Simulation summary

Formula, Symmetry, Case, Theory, Remark, Substitution energy [eV]
CsH2I, Pmmn, "S at the I position, 1/8 substitution", SevenNet-0+D3(BJ) (machine-learned potential), -, 2.3
SrRhPF, P4/nmm, "Sb substituting for P, 1 in 8", r2SCAN, -, 0.9
GaAl3N2Sb2, Cmm2, "Se substituting for Sb, 1 in 8", MS-B86bl, doubtful: it includes the strain energy of another functional's geometry, -0.8
CaYSe2, P4/mmm, "Pb substituting for Ca, 1 in 8", rev-vdW-DF2, doubtful: it includes the strain energy of another functional's geometry, 3.7
A15 triniobium germanide, -, "Fe at the Ge position, 1/8 substitution", PBEsol, -, 1.1
NbTa2Hf3C6, P3m1, "Ti at the Hf position (site 2 of 3), 1/9 substitution", HSE06, -, 0.3
ZnIn3AsTe4, P1, "Cu substituting for Zn, 1 in 4", PBEsol, -, 1.0
CoSi4, P3_121, "Fe at the Co position, 1/6 substitution", HSE06, -, 0.7
Pd4LaCa3, P4/mmm, "Y at the Ca position (next to 6 Ca and 8 Pd), 1/12 substitution", MS-B86bl, doubtful: it includes the strain energy of another functional's geometry, -0.9
NaCl-type magnesium selenide, -, "Ni at the Mg position, 1/27 substitution", AM05, doubtful: it includes the strain energy of another functional's geometry, 3.4
Cd7Se3Te4, P1, "As substituting for Te (site 2 of 4), 1 in 8", r2SCAN, -, 1.6
PtSi2, Pnnm, "Ir at the Pt position, 1/8 substitution", r2SCAN+rVV10+SOC, -, 0.0
Pt2Te, P6_3/mmc, "P at the Te position, 1/8 substitution", r2SCAN, -, -0.2
AlCuTi, Amm2, "Li at the Cu position (site 2 of 3), 1/12 substitution", r2SCAN+rVV10, doubtful: it includes the strain energy of another functional's geometry, 1.0
PtTa2Se6, -, "Mo substituting for Ta in a sheet, 1 in 6", HSE06, -, 1.7
Nb6Mg3O11, P-3m1, "Y at the Mg position (6-fold site), 1/6 substitution", HSE06, doubtful: it includes the strain energy of another functional's geometry, 0.0